* Ta2O5 (Cmmm): optB88-vdW energy relative to the I4/mmm phase -191.7 meV/atom
* tetragonal BaO2 (#141): MACE-MPA-0 (machine-learned potential) energy relative to the I4/mmm phase 792.5 meV/atom
* HgI (P63mc): rSCAN (remark: doubtful: it includes the strain energy of another functional's geometry) energy relative to the I4/mmm phase 318.7 meV/atom
* Mg2SiO4 (P63mc): DFT (PBE) energy relative to the I4/mmm phase 54.35 meV/atom
* monoclinic CaC2-II: r2SCAN meta-GGA (remark: doubtful: it includes the strain energy of another functional's geometry) energy relative to the I4/mmm phase -4.00 meV/atom
* tetragonal SrO2 (#141): DFT (PBEsol) energy relative to the I4/mmm phase 784.2 meV/atom
* hexagonal CuO (#186): r2SCAN meta-GGA (remark: doubtful: it includes the strain energy of another functional's geometry) energy relative to the I4/mmm phase 62.50 meV/atom
* tetragonal Ti3Bi4O12 (#139), relaxed from Fmmm: SevenNet-l3i5 (machine-learned potential) energy relative to the I4/mmm phase 0.00 meV/atom